Calculated properties

GGA-PBEsol run on TiTaSi, (100) slab, about 11 Å thick (on the ordered crystal's own axes), with Hf for the outermost Ti finished: mean distance to the nearest neighbour = 2.593 Å, height between the outermost atoms = 9.764 Å, distance from a replaced site to the nearest atom of the rest of the film = 2.714 Å
r²SCAN run on Zr₄GaPN₂ [P6̄m2, #187], (112̄0) surface plane, 5.0 Å film finished: mean distance to the nearest neighbour = 2.288 Å, distance between the film's outermost nuclei = 4.011 Å, shortest distance between two atoms = 2.101 Å
r²SCAN run on In₃Al₂P₃Sb₂ [R3m, #160], (112̄0) surface plane, 6.3 Å film finished: mean distance to the nearest neighbour = 2.521 Å, distance between the film's outermost nuclei = 5.310 Å, shortest distance between two atoms = 2.315 Å
r²SCAN run on SC16 gallium monoarsenide [Pa3̄, #205], (001) surface plane, 3.5 Å film finished: mean distance to the nearest neighbour = 2.396 Å, distance between the film's outermost nuclei = 2.212 Å, shortest distance between two atoms = 2.396 Å
HSE06 run on Rb₃OI [P6₃/mmc, #194], (112̄0) surface plane, 7.7 Å film finished: mean distance to the nearest neighbour = 2.873 Å, distance between the film's outermost nuclei = 7.047 Å, shortest distance between two atoms = 2.606 Å
r²SCAN run on FeAl₅ [Pmma, #51], (001) surface plane, 13.9 Å film finished: mean distance to the nearest neighbour = 2.490 Å, distance between the film's outermost nuclei = 13.04 Å, shortest distance between two atoms = 2.414 Å
GGA-PBEsol run on Na₂MgSnSe₄ [I4̄, #82], (100) surface plane, 6.9 Å film finished: mean distance to the nearest neighbour = 2.629 Å, distance between the film's outermost nuclei = 6.325 Å, shortest distance between two atoms = 2.465 Å
HSE06 run on Mg₂Pb₃S₃Se₂ [R3̄m, #166], (112̄0) surface plane, 4.0 Å film finished: mean distance to the nearest neighbour = 2.575 Å, distance between the film's outermost nuclei = 2.116 Å, shortest distance between two atoms = 2.459 Å
GGA-PBEsol run on Ni₄GeSi [Pmn2₁, #31], (100) surface plane, 3.7 Å film finished: mean distance to the nearest neighbour = 2.359 Å, distance between the film's outermost nuclei = 2.405 Å, shortest distance between two atoms = 2.291 Å
r²SCAN run on La₃Rh₂CuIn₃ [P6̄2m, #189], (101̄0) surface plane, 13.0 Å film finished: mean distance to the nearest neighbour = 2.845 Å, distance between the film's outermost nuclei = 11.85 Å, shortest distance between two atoms = 2.720 Å
r²SCAN run on LaRh₂ [P6₃/mmc, #194], (101̄0) surface plane, 4.6 Å film finished: mean distance to the nearest neighbour = 2.755 Å, distance between the film's outermost nuclei = 3.357 Å, shortest distance between two atoms = 2.542 Å
HSE06 run on KCd₂F₅ [Immm, #71], (100) surface plane, 5.2 Å film finished: mean distance to the nearest neighbour = 2.226 Å, distance between the film's outermost nuclei = 4.920 Å, shortest distance between two atoms = 2.102 Å
HSE06 run on KBaHgSb [F-43m], (110) surface, 11.6 Å film finished: mean distance to the nearest neighbour = 3.505 Å, distance between the film's outermost nuclei = 9.472 Å, shortest distance between two atoms = 3.407 Å
GGA-PBEsol run on CrCo₂ [Cmcm, #63], (001) surface plane, 5.9 Å film (remark: doubtful) finished: mean distance to the nearest neighbour = 2.372 Å, distance between the film's outermost nuclei = 3.899 Å, shortest distance between two atoms = 2.348 Å
GGA-PBEsol run on Ti₃Fe₄Ga [P4/mmm, #123], (110) surface plane, 10.3 Å film finished: mean distance to the nearest neighbour = 2.446 Å, distance between the film's outermost nuclei = 8.870 Å, shortest distance between two atoms = 2.401 Å
r²SCAN run on TiIrCoSi [F4̄3m, #216], (110) surface plane, 4.2 Å film (remark: not the ground state) finished: mean distance to the nearest neighbour = 2.434 Å, distance between the film's outermost nuclei = 2.353 Å, shortest distance between two atoms = 2.419 Å
GGA-PBEsol run on GaSn2Bi [I-42d], (110) surface, 4.5 Å film finished: mean distance to the nearest neighbour = 2.919 Å, distance between the film's outermost nuclei = 3.124 Å, shortest distance between two atoms = 2.825 Å
r²SCAN run on SrScAs [P4/nmm, #129], (100) surface plane, 14.9 Å film finished: mean distance to the nearest neighbour = 2.892 Å, distance between the film's outermost nuclei = 13.30 Å, shortest distance between two atoms = 2.639 Å
r²SCAN run on BaPdIn [C2/m, #12], (001) surface plane, 22.8 Å film finished: mean distance to the nearest neighbour = 2.814 Å, distance between the film's outermost nuclei = 21.36 Å, shortest distance between two atoms = 2.701 Å
r²SCAN run on ThSe [Pm-3m], (110) surface, 15.3 Å film finished: mean distance to the nearest neighbour = 3.126 Å, distance between the film's outermost nuclei = 12.93 Å, shortest distance between two atoms = 3.078 Å
r²SCAN+D3(BJ) run on PtTa₂Se₆ [C2/m, #12], 2D sheet, 1 layer finished: mean distance to the nearest neighbour = 2.525 Å, height between the outermost atoms = 3.879 Å, lattice constant a = 3.386 Å, lattice constant b = 18.96 Å
r²SCAN run on thallium gallium selenide [I4/mcm, #140], (100) surface plane, 11.9 Å film finished: mean distance to the nearest neighbour = 2.633 Å, distance between the film's outermost nuclei = 10.60 Å, shortest distance between two atoms = 2.412 Å
GGA-PBEsol run on La₄Sc, (110) slab, about 8 Å thick ({100} on the underlying cubic axes), with Lu for the outermost La finished: mean distance to the nearest neighbour = 3.244 Å, height between the outermost atoms = 4.485 Å, distance from a replaced site to the nearest atom of the rest of the film = 3.180 Å
r²SCAN run on CoNiCu3 [R3m], (11-20) surface, 6.2 Å film finished: mean distance to the nearest neighbour = 2.407 Å, distance between the film's outermost nuclei = 4.931 Å, shortest distance between two atoms = 2.327 Å
GGA-PBEsol run on MnZn₂N₃ [Cmc2₁, #36], (100) surface plane, 9.4 Å film (remark: not the ground state) finished: mean distance to the nearest neighbour = 1.814 Å, distance between the film's outermost nuclei = 7.625 Å, shortest distance between two atoms = 1.709 Å
r²SCAN run on IrPt₈ [I4/mmm, #139], (110) surface plane, 5.9 Å film finished: mean distance to the nearest neighbour = 2.713 Å, distance between the film's outermost nuclei = 3.794 Å, shortest distance between two atoms = 2.704 Å
HSE06 run on CsSrBi [P4/nmm], (101) surface, 9.6 Å film finished: mean distance to the nearest neighbour = 3.578 Å, distance between the film's outermost nuclei = 7.953 Å, shortest distance between two atoms = 3.349 Å
r²SCAN run on Ca₆ZnGa [I4/mmm, #139], (100) surface plane, 10.5 Å film finished: mean distance to the nearest neighbour = 3.253 Å, distance between the film's outermost nuclei = 8.081 Å, shortest distance between two atoms = 3.065 Å
r²SCAN run on WSnS3Se [Imm2], (110) surface, 10.2 Å film finished: mean distance to the nearest neighbour = 2.411 Å, distance between the film's outermost nuclei = 8.200 Å, shortest distance between two atoms = 2.257 Å
GGA-PBEsol run on Au₃Cu [Pm3̄m, #221], (311) surface plane, 6.0 Å film finished: mean distance to the nearest neighbour = 2.644 Å, distance between the film's outermost nuclei = 4.673 Å, shortest distance between two atoms = 2.558 Å
r²SCAN run on Zr₂TiNb₂N₅ [I4mm, #107], (110) surface plane, 6.6 Å film finished: mean distance to the nearest neighbour = 2.126 Å, distance between the film's outermost nuclei = 4.745 Å, shortest distance between two atoms = 1.986 Å
HSE06 run on La2WN4 [Fddd], (010) surface, 8.0 Å film finished: mean distance to the nearest neighbour = 2.022 Å, distance between the film's outermost nuclei = 7.279 Å, shortest distance between two atoms = 1.862 Å